rev-vdW-DF2 gives the overall ALD reaction Mo(C6H6)2(g) + 9 CH3OH(g) → Mo(s) + 9 CO(g) + 12 CH4(g) (remark: this method missed its lab check, putting depositions too far uphill) a ZPE-uncorrected reaction energy (electronic energies only) of -0.02 eV, a free energy change of the reaction at 200 °C, 1 bar of each gas of -8.70 eV, a free energy change of the reaction at 300 °C, 1 bar of each gas of -10.25 eV and a free energy change of the reaction at 400 °C, 1 bar of each gas of -11.79 eV.

HSE06 predicts that interstitial Ta in GeSi3 (P-4m2) (an ordered alloy) (remark: a lower state may be missing; a charge may not be stable; this method missed its lab check) has a highest stable charge state of 2 e.

HSE06 on r2SCAN+rVV10 geometries gives Hf in place of Al at the 180° domain wall on (10-10) in wurtzite AlN (the zigzag inversion boundary IDB*, charge +1, one defect per 185 Å² of wall, wall moving held flat) (remark: not checked against measurements) a clean-wall barrier for an equal wall area of 5.947 eV.

r2SCAN+rVV10 gives wurtzite Al0.75Sc0.25N alloyed with Mg and Zr at 2.08% and 2.08% of the cation sites, respectively (zero stress, single Al34Sc12ZrMgN48 SQS, monodomain state) (remark: this method missed its lab check) a d33 of 15.6 pm/V, a d31 of -5.8 pm/V, a d15 of -2.7 pm/V and a d33,f of a substrate-clamped film along the c axis of 9.37 pm/V.

r2SCAN+rVV10 gives imidazole adsorbed on hydroxylated monoclinic ZrO2(-111), with 4.5 bridging OH per nm² (non-dissociative adsorption, θ = 0.75 nm⁻²) an adsorption-induced deformation energy of the surface of 0.26 eV, an adsorbate preparation energy of 0.04 eV, a ΔE_int of the deformed adsorbate and slab of -1.63 eV and an E_ads,nl (nonlocal dispersion part of the adsorption energy) of -0.31 eV.

transition-state theory on rev-vdW-DF2//r2SCAN+rVV10 predicts that the etch step *Al + *OH + HCl(g) → *Al-Cl + H2O(g) (HCl turning OH into H2O) on AlN(10-10) facet whose top Al atoms each carry one OH and whose top N atoms each carry one H (0.93 nm² slab model) (remark: not checked against measurements; a higher saddle may lie on the way; the saddle covers only a later part of the step; the surface is metastable, as it has a lower form) has a log10(r/s⁻¹) for barrier crossing per vacant site from the gas at 1 Torr and 25 °C of 1.1, a log10(r/s⁻¹) for barrier crossing per vacant site from the gas at 1 Torr and 250 °C of 1.4, a log10(r/s⁻¹) for barrier crossing per vacant site from the gas at 1 Torr and 600 °C of 1.6, a log10 of the first-order rate constant (s⁻¹) for crossing the barrier from the path's starting structure at 25 °C of 1.8, a log10 of the first-order rate constant (s⁻¹) for crossing the barrier from the path's starting structure at 250 °C of 6.5 and a log10 of the first-order rate constant (s⁻¹) for crossing the barrier from the path's starting structure at 600 °C of 9.1.

LDA on r2SCAN+rVV10 geometries gives a short-circuited capacitor of tetragonal P4mm PbTiO3(001) with Ir-terminated IrAl(001) electrodes (17-cation-layer film, PbO termination, CsCl-structured IrAl strained to the film lattice, abrupt monodomain model) (remark: the same calculation in HSE06 missed its lab check; the electrode is strained by up to 8.3%; sensitive to the k-mesh) an electron injection barrier at the electrode from which the polarization points away of 0.64 eV, an electron barrier Φ_e at the interface with positive bound polarization charge of 0.57 eV, a hole injection barrier at the electrode from which the polarization points away of 1.00 eV and an E_F − E_V at the interface that the polarisation points towards of 1.06 eV.

r2SCAN+rVV10 predicts that the reaction tBuCOOH → O2CtBu* + H* (by O-H scission; tBuCOOH = pivalic acid) on a-Al2O3 (7.2 OH/nm²) (slab cell with a surface area of 1.11 nm²) (remark: one patch of a glass that a learned potential made; the slab has a lower form) has a QTAIM charge of the reacting Al atom at the transition state of 2.60 e and a QTAIM charge of the reacting H atom at the transition state of 0.63 e.

BEEF-vdW on rescaled rev-vdW-DF2 geometries gives the Sb_Ir defect 3.8 Å below the Ir(100) surface (remark: the same calculation in rev-vdW-DF2 missed its lab check on pure metals; the real surface reconstructs, unlike this one) an energy change on replacing one iridium atom with antimony drawn from gaseous SbH3 less 3/2 H2, the removed atom going to solid iridium of -0.18 eV.

r2SCAN gives a Ga atom (bonded to 5 O; 3.09 Å from the defect) at an O vacancy holding one H (charge -1; as H on metal; the missing O was bonded to 1 In and 2 Ga; nearest metals Ga at 1.7 Å, In at 1.8 Å, Ga at 2.3 Å, Ga at 3.2 Å and Ga at 3.3 Å) in amorphous In-Ga-Zn-O (In:Ga:Zn = 1:4:1) (remark: not checked against measurements; a learned potential made the glass; metals trap two of the electrons, and in HSE06 such forms are almost never as stable as charge +1; without the cell's charged background, about 0.2 eV higher per unit of positive charge; with the core hole its sign may differ) a Ga 1s BE shift (initial state only) vs. mean Ga BE of the defect-free film of -0.40 eV and a ΔE_B(Ga 1s, initial state) with respect to the same site in the defect-free cell of 0.02 eV.

PBE0-D3(BJ) gives the gas-phase reaction Hf(MeCp)2Me(OMe) → Hf(MeCp)2HMe + HCHO (remark: not checked against measurements; the saddle lies below the separated products) a ΔH‡ (298 K), one step of 233.4 kJ/mol and an entropy of activation at 298 K and 1 bar (one step) of -21 J/(mol K).

ωB97M-V/SMD//B3LYP-D4 predicts that the reaction GeF3-GeH3 + H2O (Ge-Ge cleavage, aqueous, Ge cluster model) (in neat water with 3 additional explicit waters, associative route) (remark: this method missed its lab check; no saddle was found, so a constrained structure stands in for it) has an electronic energy of the first transition state (Ge-O bond formation) relative to the separated reactants of -18.1 kJ/mol.

ωB97M-V//r2SCAN+rVV10 gives CF4 on Si(100)(2×1) with a single OH and a single H on each dimer, the OH groups aligned on one side of the row (non-dissociative adsorption, θ = 0.85 nm⁻²) (remark: not checked against measurements) an E_ads (negative for stable adsorption) of -0.23 eV.

r2SCAN+rVV10 gives the reaction O-H* + SiHCl3 → O-SiCl3* + H2 (first ligand exchange) on a-SiO2 (4.1 OH/nm²) (lateral cell size 1.45 nm²) (remark: one patch of a glass that a learned potential made; so low a frequency is only rough) a lower limit of the transition-state imaginary vibrational frequency of 182 cm⁻¹.

detailed balance with unit sticking on r2SCAN+rVV10//rev-vdW-DF2 gives NH3* on Si-terminated TiSi2(021) (C49 phase, cell with a < c < b) (remark: the same calculation in rev-vdW-DF2 missed its lab check on binding energies) a log10 k_des(200 °C) in s⁻¹ of 8.4, a log10 k_des(300 °C) in s⁻¹ of 9.7 and a log10 k_des(400 °C) in s⁻¹ of 10.6.

CCSD(T)//PBE0-D3(BJ) predicts that the gas-phase reaction CH3F → CH3 + F has a bond dissociation enthalpy, ΔH_298 of 455.2 kJ/mol.

RPBE + transition-state theory with a kT/h prefactor predicts that non-defect Al-O bond near the interface of a-InGaZn4O7 covered by a-Al2O3 (2.9 Å into the amorphous Al2O3 from interface 1, total charge 0, reaction: Al-O + H2O → Al-OH + H-O) (remark: one path at one site in one model; the bonds that change differ from those named; more than one step, with one saddle converged; not checked against measurements) has a log10(k_f/s⁻¹) with zero-point energy correction at 125 °C of -1.4, a log10(k_f/s⁻¹) with zero-point energy correction at 400 °C of 4.7, a zero-point-corrected log10 of the reverse reaction rate in s⁻¹ at 125 °C of 6.0 and a zero-point-corrected log10 of the reverse reaction rate in s⁻¹ at 400 °C of 9.0.

r2SCAN+rVV10 on rescaled rev-vdW-DF2 geometries gives I in place of one Si atom 3.1 Å below the Ni-terminated δ-Ni2Si(100) surface (axes b < a < c) (remark: the same calculation in rev-vdW-DF2 missed its lab check on pure metals; metastable, as a structure with a displaced host atom lies lower; reference state: a host atom moved far off its site) an E_seg (vs. equivalent site 3.5 Å deep, negative when this site is preferred) of 0.39 eV.

r2SCAN predicts that Ge-substituted GaAs (F-43m, 3.7% Ge occupancy on the As site, 8.1×10²⁰ cm⁻³) (periodic dopants in the neutral charge state, lattice vectors of the r2SCAN-relaxed undoped host, spin-orbit effects omitted) (remark: not checked against measurements) has a relative band velocity at E_F (doped/undoped, with the dopant-array band-folding correction) of 1.01, a spectral weight of the unfolded band at the Fermi surface of 87 %, a proportion of the band's wavefunction weight on Ge sites at E = E_F of 9.0 % and a projected weight of the undoped band on the atom to be replaced, at the Fermi surface of 2.7 %.

r2SCAN+rVV10 predicts that rock salt Al0.67Sc0.33N with Ga on 25% of the cation sites (stress-free, one quasi-random Al20Sc16Ga12N48 cell) (remark: this method missed its lab check) has an energy relative to the wurtzite-type (B4) structure of 208.7 meV per formula unit.

optB88-vdW//rev-vdW-DF2 predicts that CH3CHCH2 adsorbed on the nitrogen-terminated (10-11) face of epsilon-phase TaN (remark: the same calculation in rev-vdW-DF2 missed its lab check) has an adsorption energy (negative values indicate binding) of -2.04 eV and an E_form using CH4 gas and H2 gas as references of 0.76 eV.

r2SCAN gives an O atom (neighbours In at 2.20 Å (which has 5 O), In at 2.21 Å (5 O), In at 2.30 Å (5 O), In at 2.37 Å (5 O); 2.26 Å from the defect) at an O vacancy holding one H (charge +1; as H on metal; the missing O was bonded to 4 In; nearest metals In at 1.9 Å, In at 2.3 Å, In at 2.3 Å, In at 2.4 Å and In at 3.8 Å) in amorphous In-Ga-Zn oxide (In:Ga:Zn = 5:1:6) (remark: such values missed their lab check; a learned potential made the glass) a ¹⁷O NMR quadrupolar coupling parameter C_Q of 2.21 MHz and a quadrupolar asymmetry parameter η_Q of 0.59.

PBE0-D3(BJ) on r2SCAN+rVV10 geometries predicts that one H2 molecule in phosphosilicate glass with one P to eight Si (modelled as Si32P4O74) (remark: not checked against measurements; the glass is a bond-switching model) has an E_sol (most stable site, vs. free gas, < 0 if bound, median of 5 cells) of -0.15 eV.

PBEsol on HSE06 geometries predicts that As_i in zincblende GaAs (F-43m, #216) (charge 0, spin 1/2, about Cs symmetry, nucleus: As with 4 Ga at 2.44 to 2.48 Å, 3.24 Å from the atom with the most spin, mean of 2 alike) (remark: the isotropic part lacks core polarization; in a test radical the isotropic part was over 25% off the all-electron value) has an isotropic part of the ⁷⁵As hyperfine interaction of 135 MHz and an axial hyperfine interaction parameter b for ⁷⁵As (where A∥ = a + 2b) of 10.7 MHz.

r2SCAN-D4//PBE0-D3(BJ) gives the gas-phase reaction Si(SiH3)(OMe)3 → Si(SiH3)(OMe)2 + OMe (remark: not checked against measurements) a bond dissociation enthalpy, ΔH_298 of 456.4 kJ/mol.

ωB97M(2)//PBE0-D3(BJ) gives the gas-phase reaction PH2(OSiMe3) → PH + SiMe3(OH) (remark: not checked against measurements; the products need a change of spin) a ΔH‡ (298 K), one step of 271.4 kJ/mol.

r2SCAN+rVV10 gives tBuNH2 adsorbed on bare NiAl(110) (non-dissociative adsorption, θ = 1.08 nm⁻²) a q_ads (Bader, net) of -0.09 e and a work function change upon adsorption of -1.32 eV.

TASK gives an O vacancy near the interface of SiO2 on Si-strained Si0.5Ge0.5(001) (2-coordinated site (all Si) in amorphous SiO2, 0.7 Å away from interface 2) (remark: one site in one model; the same calculation in HSE06 missed its lab check) a U_eff (q = +1) of -1.82 eV.

PBEsol on r2SCAN+rVV10 geometries gives a free-standing (001) film of 6 cation layers cut from polar orthorhombic (Pca21) ZrO2 (polar axis c, 1×2 cell, with 2 × (OH⁻ added on the positive face and H⁺ added on the negative face), doped with 1 Ti for Zr per 53 Å² cell, dopants in the outermost cation layer at the polarization's positive face) (remark: not checked against measurements; sensitive to the arrangement of H) a dopant-induced shift in the vacuum-level step ΔE_vac (P+ surface minus P− surface) of -0.08 eV.

PBE0-D3(BJ)//ωB97X-D3(BJ) gives the gas-phase dissociative ionization e⁻ + SeO2F2 → SeO2F⁺ (rearranged) + F + 2 e⁻ (remark: not checked against measurements) a thermodynamic energy threshold E_thr at 0 K of 14.07 eV.

r2SCAN predicts that a free-standing 2.97 nm thick (101) film of WSi2 (I4/mmm) (30 atomic layers, both faces Si-terminated and cut 0.99 Å above the next W layer) has a N(E_F) of 0.239 states/(eV atom).

rev-vdW-DF2 predicts that Zr single atom + V_S(top) + V_S(bottom), same column, in free-standing 1H-TaS2 monolayer (at the saddle point for penetration through the sheet) has a vertical distance from the sheet midplane of 0.43 angstrom, a Bader charge of Zr of 1.28 e, a Hirshfeld spin moment of Zr of 0.00 Bohr magnetons, a total magnetic moment of 0 Bohr magnetons, a minimum Zr–S distance of 2.59 angstrom and a minimum Zr–Ta distance of 2.70 angstrom.